- aqueous cleavage of the Si-N bond of SiH-NH at a corner of the cage Si4(NH)6, whose other corners bear H (a cluster model of silicon nitride) by water, 3 further explicit waters, in pure water, associative path: LC-ωPBE-D3(BJ)/SMD//B3LYP-D4 (remark: this method missed its lab check) ΔG_RC relative to isolated reactants (T = 25 °C) 2.0 kJ mol⁻¹, first transition-state free energy with respect to infinitely separated reactants (silicon–oxygen bond formation and hydrogen transfer, 25 °C) 76.5 kJ mol⁻¹, Gibbs free energy change for forming the intermediate adduct from the separated reactants at 25 °C 26.8 kJ mol⁻¹, Gibbs free energy of TS2 (Si–N bond cleavage) relative to the separated reactants at 25 °C 28.0 kJ mol⁻¹, Gibbs free energy of the product complex relative to the separated reactants at 25 °C -94.2 kJ mol⁻¹
- the reaction CH3CH(CH3)OH* → CH3CH(CH2)OH* + H* on Cu(111): harmonic transition-state theory on RPBE//rev-vdW-DF2 (remark: the reactant is unbound in this method, so this means little) log10 k_f(200 °C) in s⁻¹ -5.1, log10 k_f(300 °C) in s⁻¹ -2.1, log10 k_f(400 °C) in s⁻¹ 0.0
- low-density a-InGaZnO4 model with ρ = 4.75 g·cm⁻³, O atom (bonded to 1 In and 3 Ga; 3.66 Å from the defect) at an O vacancy (charge 0; the missing O was bonded to 1 In, 1 Ga and 2 Zn; nearest metals Zn at 2.1 Å, Ga at 2.2 Å, In at 2.3 Å, Zn at 2.4 Å and Zn at 3.0 Å): r2SCAN (remark: such values missed their lab check; a learned potential made the glass) nuclear quadrupole coupling constant C_Q of ¹⁷O 4.93 MHz, quadrupolar asymmetry parameter η_Q 0.02
- Si(111), with one H on each top Si atom, etch step (*Si)GeBr3 + HF(g) → *SiH + GeBr3F(g) (HF breaking the last Ge-Si back bond), 1.15 nm² cell: r2SCAN+rVV10 (remark: this method missed its lab check on barriers; a lower path may exist) forward activation barrier starting from the adsorbed reactant 2.31 eV, E_TS relative to the separated reactants 2.04 eV, E_TS − E_products(ads) 2.07 eV
- adsorbate-free Al(111), F atom (in F5Mo; bonded to Mo) of the adsorbed product of the step MoF6 → MoF5* + F*, coverage 0.91 per nm²: r2SCAN on r2SCAN+rVV10 geometries (remark: the product may have lower forms) Bader charge on F in the ground state -0.62 e
- C-type yttrium oxide, carbon atom occupying an yttrium lattice site, on the 24d site with 6 O neighbours at a mean 2.28 Å: DD-RSH-CAM closest carbon–oxygen distance, charge state +1 1.26 angstrom, off-center distance of the C dopant, charge state +1 1.27 angstrom, closest carbon–oxygen distance, charge state -1 1.29 angstrom, off-center distance of the C dopant, charge state -1 1.79 angstrom, closest carbon–oxygen distance, charge state -2 1.38 angstrom, off-center distance of the C dopant, charge state -2 1.97 angstrom
- a-Ga-Zn-O (cation ratio Ga:Zn = 1:1), O atom (bonded to 2 Ga and 2 Zn; 2.87 Å from the defect) at an O vacancy (charge +2; the missing O was bonded to 1 Ga and 3 Zn; nearest metals Zn at 2.0 Å, Zn at 2.3 Å, Zn at 2.5 Å, Ga at 3.2 Å and Ga at 3.2 Å): r2SCAN (remark: such values missed their lab check; a learned potential made the glass; includes a lasting rearrangement of the glass) nuclear quadrupole coupling constant C_Q of ¹⁷O 2.70 MHz, quadrupolar asymmetry parameter η_Q 0.40
- an isolated pair of neutral Ne and Al atoms, lowest electronic state found, relative to the separate atoms: scalar-relativistic CCSD(T) (remark: not checked against measurements; the basis may hold a barely bound electron too tightly) V(r = 0.125 Å) 6875.0 eV
- the gas-phase reaction Nb(N(CH3)2)5 → NbH(N(CH3)2)4 + CH3NCH2: CCSD(T)//PBE0-D3(BJ) (remark: the same calculation in ωB97M-V missed its lab check on main-group barriers; the saddle lies below the separated products) Eyring activation enthalpy at 298 K (single step) 146.4 kJ mol⁻¹
- gas-phase dissociative electron attachment e⁻ + TiCl3(NHtBu) → TiCl3 + NHtBu⁻: B2GP-PLYP-D3(BJ)//ωB97X-D3(BJ) (remark: not checked against measurements) thermochemical threshold at 0 K 2.88 eV
- the reaction CCCCHO* → CCCCO* + H* on Mo(110): harmonic transition-state theory on rev-vdW-DF2 (remark: this method missed its lab check on barriers) log10 k_f(200 °C) in s⁻¹ 1.9, log10 k_f(300 °C) in s⁻¹ 4.0, log10 k_f(400 °C) in s⁻¹ 5.4, common logarithm of the rate constant of the back reaction in s⁻¹ per site, at 300 °C and unit coverages 5.2
- transition state of the gas-phase oxidative addition MoCp2 + Si2H6 → Mo(SiH3)2Cp2, triplet path: ωB97X-D3(BJ) breaking Si–Si bond length 2.40 angstrom, Mayer bond order of the breaking Si-Si bond 0.77, Mo-Si distance (shorter forming bond) 2.74 Å, Mo-Si Mayer bond order (shorter forming bond) 0.44, Mo-Si distance (longer forming bond) 3.10 Å, Mo-Si Mayer bond order (longer forming bond) 0.23
- clean hexagonal La2O3(0001), C atom (in C2H6N; bonded to 3 H and N, and to La of the surface; C-N 1.47 Å, C-surface La 3.06 Å) of the adsorbed product of the step Hf(NMe2)4 → Hf(NMe2)3* + NMe2*, coverage 0.83 per nm²: r2SCAN+rVV10 (remark: the product may have lower forms) C–H bond length 1.10 angstrom, height above the topmost non-hydrogen atom of the adsorbate-free surface 1.9 angstrom
- B(OH) + OH dissociation channel of the isolated B(OH)2 molecule: ωB97M-V//ωB97X-D3(BJ) (remark: not checked against measurements) energy required to break the bond at T = 0 K 4.07 eV
- a-In-Zn-O (cation ratio In:Zn = 1:3), Zn atom (neighbours O at 1.90, 1.99 and 2.05 Å; nearest metal Zn at 2.66 Å; 2.17 Å from the defect) with the most spin in its sphere at an O vacancy (charge +1; the missing O was bonded to 1 In and 3 Zn; nearest metals Zn at 2.0 Å, Zn at 2.2 Å, In at 2.4 Å, Zn at 2.8 Å and Zn at 3.4 Å): HSE06 on r2SCAN geometries (remark: not checked against measurements; a learned potential made the glass; it may ionize in a larger cell; the isotropic part lacks core polarization; this form is never the stable one in HSE06) isotropic ⁶⁷Zn hyperfine coupling constant 319 MHz, ⁶⁷Zn hyperfine tensor eigenvalue closest to zero 310 MHz, ⁶⁷Zn hyperfine principal value (intermediate in magnitude) 310 MHz, principal value of A(⁶⁷Zn) with the largest magnitude 338 MHz
- 4-layer stack of BN in Ab Ca Bc Cb stacking, sites lettered from the bottom, anions in capitals: rev-vdW-DF2 (remark: not checked against measurements) interlayer distance between the facing atomic planes of layers 1 and 2 from the bottom 3.273 angstrom, interlayer distance between the facing atomic planes of layers 2 and 3 from the bottom 3.260 angstrom, interlayer distance between the facing atomic planes of layers 3 and 4 from the bottom 3.285 angstrom
- indium phosphide (InP) (space group P63mc), cubic stacking inclusion, four layers thick, on (0001), both faces together: r2SCAN (remark: not checked against measurements) fault energy per unit area -42.2 mJ/m², unrelaxed fault energy -41.4 mJ/m²
- F2 adsorbed on hydroxylated monoclinic HfO2(-111), with 2.3 terminal OH, 2.3 bridging OH and 2.3 H2O per nm², coverage 0.76 per nm², intact: r2SCAN+rVV10 (remark: not checked against measurements; at best metastable, as a reacted form is lower in r2SCAN+rVV10) adsorption energy, defined as E(adsorbate/surface) − E(surface) − E(free adsorbate) -0.35 eV
- dried non-crystalline SiO2 with strained, surface-exposed Si and free OH at an areal density of 1.4 nm⁻², Cl atom (in Cl5Si2; bonded to Si; one of 5 alike) of reacted Si2Cl6 (split into Cl5Si2 (on O) and Cl (on Si)), coverage 0.69 per nm²: r2SCAN ΔSCF on r2SCAN+rVV10 geometries (remark: not checked against measurements; one small patch, and a learned potential made the glass; the surface is metastable, as it has a lower form; other products may be lower) Cl 2p3/2 binding energy shift relative to Cl bonded to Si in gas-phase Si2Cl6 -0.57 eV, Cl 2p3/2 BE shift, initial-state part (reference: Cl bonded to Si in gas-phase Si2Cl6) 0.06 eV, Cl 2p3/2 core-level shift minus its initial-state part, relative to Cl bonded to Si in gas-phase Si2Cl6 -0.63 eV
- gas-phase dissociative ionization e⁻ + GeMeI → GeI⁺ + CH3 + 2 e⁻: B2GP-PLYP-D3(BJ)//ωB97X-D3(BJ) (remark: not checked against measurements) thermochemical threshold at 0 K 9.72 eV
- P solute at the (11-22)[1-100] STGB in hcp Ru, substituting for Ru, 1.06 solute atoms per nm²: r2SCAN + Landauer transport (remark: this method missed its lab check on pure metals' clean boundaries; may not be converged) RA_doped − RA_clean 0.086 fΩ m², RA 0.478 fΩ m², mean electron reflectivity 44.5 %, area-normalized Landauer conductance 0.9321 ×10¹⁵ S/m²
- dissociative electron ionisation of an isolated CF3NO molecule giving neutral CF2NO, F⁺ and 2 outgoing electrons, parent molecule: trifluoronitrosomethane: PBE0-D3(BJ)//ωB97X-D3(BJ) thermochemical threshold at 0 K 21.39 eV
- dissociative electron ionisation of an isolated CFClBr molecule giving neutral CFCl, Br⁺ and 2 outgoing electrons: PBE0-D3(BJ)//ωB97X-D3(BJ) (remark: not checked against measurements) thermochemical threshold at 0 K 13.89 eV
- V_O in a-In2O3: HSE06 + transition-state theory with r2SCAN prefactors (remark: a learned potential made the glass; not checked against measurements) SD over samples of the activation energy for defect diffusion (charge +2, 100–400 °C) 0.26 eV
- amorphous In-Ga-Zn oxide (In:Ga:Zn = 1:3:2), Ga atom (with a share of the trapped electrons; neighbours O at 1.84, 1.85 and 1.92 Å; nearest metal Ga at 2.51 Å; 1.55 Å from the defect) at an O vacancy (charge 0; the missing O was bonded to 1 In and 3 Ga; nearest metals Ga at 1.4 Å, Ga at 1.5 Å, Ga at 2.4 Å, In at 2.4 Å and Ga at 3.2 Å): LAK ΔSCF on r2SCAN geometries (remark: not checked against measurements; a learned potential made the glass) gallium 2p core-level binding energy minus its mean value in the film without defects -0.43 eV
- interstitial H in the subsurface of Si-terminated IrSi(011), axes b < a < c, 1.3 H atoms/nm², most stable site up to 2.15 Å deep: BEEF-vdW on rescaled rev-vdW-DF2 geometries (remark: the same calculation in rev-vdW-DF2 missed its lab check on pure metals) E_abs(H) vs. ½ H2(g) (exothermic if < 0) 0.88 eV, energy with respect to surface-adsorbed H 1.12 eV
- alpha-Al2O3 (space group R-3c), N on O's site next to a vacancy of O, in its lowest form at each charge: r2SCAN (remark: not checked against measurements) (0/-) thermodynamic transition level above the valence band edge 3.93 eV, linear pressure coefficient of ε(0/-1) − E_VBM -5 meV/GPa, d[E_C − ε(0/-1)]/dP 55 meV/GPa
- MgAl2O4 (amorphous), reaction Mg-O + H2O → Mg-OH + H-O of one molecule with one Mg-O bond, mean over 3 typical bonds: rev-vdW-DF2 on r2SCAN+rVV10 geometries (remark: the same calculation in r2SCAN+rVV10 missed its lab check on reaction energies; a learned potential made the glass; the search is unsure in glasses with a metal; at some sites the attacked bond doesn't fully break) reaction energy relative to the gas-phase molecule and the pristine glass (negative = exothermic) 0.92 eV
- a-InGaZnO (In:Ga:Zn = 2:1:3), O atom (bonded to 2 In and 1 Ga; 2.68 Å from the defect) at interstitial H (charge -1; as a hydroxyl; nearest metals Zn at 2.4 Å, Zn at 2.6 Å, In at 2.7 Å, In at 2.7 Å and Zn at 2.8 Å): r2SCAN (remark: not checked against measurements; a learned potential made the glass; it may ionize in a larger cell; metals trap two of the electrons, and in HSE06 such forms are almost never as stable as charge +1; includes a lasting rearrangement of the glass; without the cell's charged background, about 0.2 eV higher per unit of positive charge; with the core hole its sign may differ) initial-state chemical shift of the O 1s binding energy from its mean in the defect-free film -0.27 eV, initial-state O 1s core-level shift (CLS) from the same atom's binding energy in the pristine structure -0.40 eV
- 4H-silicon carbide, carbon self-interstitial, 4H polytype, charge 0, spin 1, about Cs symmetry, nucleus: Si with 4 C at 1.85 to 1.89 Å, 5.33 Å from the atom with the most spin, mean of 4 alike: DD-PBE0 on HSE06 geometries Voronoi spin population of the atom 0.015 electrons
- gaseous AsH2⁻, singlet, anion of: arsenic dihydride: ωB97X-D3(BJ) r(As-H) (center to ligand) 1.534 angstrom, H–As–H interatomic angle 92 deg
- amorphous In-Ga-Zn oxide (In:Ga:Zn = 1:2:1), Ga atom (neighbours O at 1.84, 1.87, 2.02 and 2.08 Å; H at 1.60 Å; nearest metal Ga at 3.08 Å; 1.6 Å from the defect) at interstitial H (charge -1; as H on metal; nearest metals Ga at 1.6 Å, Ga at 2.4 Å, Ga at 2.7 Å, Ga at 2.8 Å and Zn at 3.4 Å): LAK on r2SCAN geometries (remark: such values missed their lab check; a learned potential made the glass; usually not the lowest form at this charge; the sign means little, as η is near 1) ⁷¹Ga quadrupole coupling C_Q (eQV_zz/h) 20.0 MHz, quadrupolar asymmetry parameter η_Q 0.94